DFT results

single cobalt atom substituted into the ruthenium lattice 2.3 Å beneath the (10-11) face | r²SCAN+rVV10 on rescaled rev-vdW-DF2 geometries (remark: the same calculation in rev-vdW-DF2 missed its lab check on pure metals; its moment differs between functionals, so its structure may too; a lower magnetic state may have been missed) | substitution energy (Co taken from ferromagnetic solid Co, Ru returned to solid Ru): 0.62 eV
one Ag atom filling a single Si vacancy 5.1 Å beneath the Si/Ti-terminated (0001) facet of Ti5Si3 | r²SCAN+rVV10 on rescaled rev-vdW-DF2 geometries (remark: the same calculation in rev-vdW-DF2 missed its lab check on pure metals; the slab may have a lower magnetic state) | substitution energy (Ag taken from solid Ag, Si returned to solid Si): 2.97 eV
Zn in place of one Ti atom 2.8 Å below the Si/Ti-terminated C54-TiSi2(131) surface, axes a < b < c | RPBE on rescaled rev-vdW-DF2 geometries (remark: the same calculation in rev-vdW-DF2 missed its lab check on pure metals) | substitution energy (Zn taken from solid Zn, Ti returned to solid Ti): 3.21 eV | segregation energy (from the like site 4.6 Å deep, negative if this site is favored): 0.20 eV
single hydrogen atom substituted into the molybdenum lattice 2.1 Å beneath the (110) face, H in a side position in the vacancy, including vacancy formation | RPBE on rescaled rev-vdW-DF2 geometries (remark: the same calculation in rev-vdW-DF2 missed its lab check on pure metals; metastable, as the impurity lies lower away from the site) | substitution energy (H taken from gaseous ½ H2, Mo returned to solid Mo): 2.54 eV | segregation energy (from the like site 4.4 Å deep, negative if this site is favored): 0.01 eV
one iridium atom incorporated on the ruthenium sublattice of RuAl at 2.1 Å below the Al/Ru-terminated (110) face | RPBE on rescaled rev-vdW-DF2 geometries (remark: the same calculation in rev-vdW-DF2 missed its lab check on pure metals) | substitution energy (Ir taken from solid Ir, Ru returned to solid Ru): -0.76 eV | segregation energy (from the like site 4.2 Å deep, negative if this site is favored): 0.07 eV
rhodium replacing one host atom in the outermost plane of the palladium (100) surface | rev-vdW-DF2 (remark: this method missed its lab check on pure metals) | substitution energy (Rh taken from solid Rh, Pd returned to solid Pd): 0.63 eV | segregation energy (from the like site 3.9 Å deep, negative if this site is favored): 0.38 eV
Ir_Mo defect 1.7 Å beneath the Si-terminated hexagonal MoSi2(10-11) surface | r²SCAN+rVV10 on rescaled rev-vdW-DF2 geometries (remark: the same calculation in rev-vdW-DF2 missed its lab check on pure metals) | substitution energy (Ir taken from solid Ir, Mo returned to solid Mo): 0.03 eV | segregation energy (from the like site 4.6 Å deep, negative if this site is favored): -0.57 eV
substitutional Pd at the Cu site 3.5 Å below the Al-terminated θ-CuAl2(001) surface | rev-vdW-DF2 (remark: this method missed its lab check on pure metals) | substitution energy (Pd taken from solid Pd, Cu returned to solid Cu): -1.23 eV
Mg substituting for one Zr atom at a depth of 4.6 Å in Si-terminated ZrSi2(021), b > a > c | rev-vdW-DF2 (remark: this method missed its lab check on pure metals) | substitution energy (Mg taken from solid Mg, Zr returned to solid Zr): 3.03 eV
Sn_Mo substitutional defect in amorphous Mo2C, avg. over sites | DFT (r2SCAN) (remark: not checked against measurements; a learned potential made the glass) | substitution energy (against bulk Sn and bulk Mo): 1.35 eV
Sn_Ta substitutional defect in amorphous Ta39Al14N47, avg. over sites | DFT (r2SCAN) (remark: not checked against measurements; a learned potential made the glass) | substitution energy (against bulk Sn and bulk Ta): 3.06 eV
Ir substituting for one Al atom at a depth of 1.1 Å in Al-terminated Al3Ti(110) | r²SCAN+rVV10 on rescaled rev-vdW-DF2 geometries (remark: the same calculation in rev-vdW-DF2 missed its lab check on pure metals) | substitution energy (Ir taken from solid Ir, Al returned to solid Al): -0.59 eV | segregation energy (from the like site 4.0 Å deep, negative if this site is favored): -0.84 eV
one iridium atom incorporated on the rhodium sublattice of RhAl at 2.3 Å below the Al/Rh-terminated (110) face | rev-vdW-DF2 (remark: this method missed its lab check on pure metals) | substitution energy (Ir taken from solid Ir, Rh returned to solid Rh): 0.29 eV
Zr in place of one Ti atom 5.1 Å below the Si/Ti-terminated TiSi(210) surface, axes b < c < a | r²SCAN+rVV10 on rescaled rev-vdW-DF2 geometries (remark: the same calculation in rev-vdW-DF2 missed its lab check on pure metals) | substitution energy (Zr taken from solid Zr, Ti returned to solid Ti): -0.04 eV
Re_Ru substitutional defect in amorphous Ru50Ti50, avg. over sites | RPBE on r²SCAN geometries (remark: not checked against measurements; a learned potential made the glass) | substitution energy (against bulk Re and bulk Ru): 0.58 eV
Zr in place of one Ta atom 4.2 Å below the Si-terminated TaSi2(10-12) surface | r²SCAN+rVV10 on rescaled rev-vdW-DF2 geometries (remark: the same calculation in rev-vdW-DF2 missed its lab check on pure metals) | substitution energy (Zr taken from solid Zr, Ta returned to solid Ta): 0.02 eV
Na on W's site in amorphous W36Si14N50, mean over sites | DFT (r2SCAN) (remark: not checked against measurements; a learned potential made the glass) | substitution energy (against bulk Na and bulk W): -0.11 eV
Ga_Ta substitutional defect in amorphous TaC, avg. over sites | PBEsol on r²SCAN geometries (remark: not checked against measurements; a learned potential made the glass) | substitution energy (against bulk Ga and bulk Ta): 2.91 eV
Zr substituting for one Si atom at a depth of 5.4 Å in Sc-terminated ScSi(010), b > a > c | r²SCAN+rVV10 on rescaled rev-vdW-DF2 geometries (remark: the same calculation in rev-vdW-DF2 missed its lab check on pure metals; run without spin, though it may be magnetic) | substitution energy (Zr taken from solid Zr, Si returned to solid Si): 3.96 eV
single Mg impurity on a subsurface Ni site 1.7 Å deep in ferromagnetic Ni(100) | rev-vdW-DF2 (remark: this method missed its lab check on pure metals) | substitution energy (Mg taken from solid Mg, Ni returned to ferromagnetic solid Ni): -0.15 eV | segregation energy (from the like site 5.2 Å deep, negative if this site is favored): 0.04 eV
H substituted for one N atom 4.8 Å below the N-terminated ε-TaN(10-11) surface | RPBE on rescaled rev-vdW-DF2 geometries (remark: the same calculation in rev-vdW-DF2 missed its lab check on pure metals) | substitution energy (H taken from gaseous ½ H2, N returned to gaseous NH3 minus 3/2 H2): 2.45 eV
K_Ta substitutional defect in amorphous Ta50Si20N30, avg. over sites | RPBE on r²SCAN geometries (remark: not checked against measurements; a learned potential made the glass) | substitution energy (against bulk K and bulk Ta): 3.87 eV
Nb substituting for one Si atom at a depth of 1.5 Å in Si-terminated IrSi(011), unit cell with b < a < c | RPBE on rescaled rev-vdW-DF2 geometries (remark: the same calculation in rev-vdW-DF2 missed its lab check on pure metals; a whole plane shifted sideways, so it may depend on the slab's size) | substitution energy (Nb taken from solid Nb, Si returned to solid Si): 1.17 eV
Zr in place of one Si atom 3.3 Å below the Ni/Si-terminated NiSi(010) surface, axes b < a < c | r²SCAN+rVV10 on rescaled rev-vdW-DF2 geometries (remark: the same calculation in rev-vdW-DF2 missed its lab check on pure metals; metastable, as a structure with a displaced host atom lies lower) | substitution energy (Zr taken from solid Zr, Si returned to solid Si): 0.47 eV | segregation energy (from the like site 5.0 Å deep, negative if this site is favored): -0.51 eV
In_W substitutional defect in amorphous WSi2, avg. over sites | DFT (r2SCAN) (remark: not checked against measurements; a learned potential made the glass) | substitution energy (against bulk In and bulk W): 2.47 eV
single cobalt atom substituted into the copper lattice 4.1 Å beneath the (111) face | r²SCAN+rVV10 on rescaled rev-vdW-DF2 geometries (remark: the same calculation in rev-vdW-DF2 missed its lab check on pure metals; its moment differs between functionals, so its structure may too) | substitution energy (Co taken from ferromagnetic solid Co, Cu returned to solid Cu): 0.50 eV
Zr on Ru's site in amorphous Ru70Ta30, mean over sites | DFT (r2SCAN) (remark: not checked against measurements; a learned potential made the glass) | substitution energy (against bulk Zr and bulk Ru): 0.07 eV
V on Ta's site in amorphous Cu50Ta50, mean over sites | PBEsol on r²SCAN geometries (remark: not checked against measurements; a learned potential made the glass; only 2 sites gave a value) | substitution energy (against bulk V and bulk Ta): 0.13 eV
Mg in place of one Rh atom 2.2 Å below the stepped Rh(211) surface | RPBE on rescaled rev-vdW-DF2 geometries (remark: the same calculation in rev-vdW-DF2 missed its lab check on pure metals) | substitution energy (Mg taken from solid Mg, Rh returned to solid Rh): -1.03 eV | segregation energy (from the like site 4.5 Å deep, negative if this site is favored): -0.41 eV
Ni-terminated δ-Ni2Si(100) with Nb substituted for one Si atom 0.6 Å below the surface, unit cell with b < a < c | r²SCAN+rVV10 on rescaled rev-vdW-DF2 geometries (remark: the same calculation in rev-vdW-DF2 missed its lab check on pure metals; the clean slab may be magnetic) | substitution energy (Nb taken from solid Nb, Si returned to solid Si): 1.96 eV
B_Mo substitutional defect in amorphous MoN, avg. over sites | PBEsol on r²SCAN geometries (remark: not checked against measurements; a learned potential made the glass; the glass settled further at some sites) | substitution energy (against bulk B and bulk Mo): 1.11 eV
single iridium atom substituted into the tungsten lattice 3.1 Å beneath the (100) face | rev-vdW-DF2 (remark: this method missed its lab check on pure metals) | substitution energy (Ir taken from solid Ir, W returned to solid W): 0.90 eV | segregation energy (from the like site 4.6 Å deep, negative if this site is favored): 0.43 eV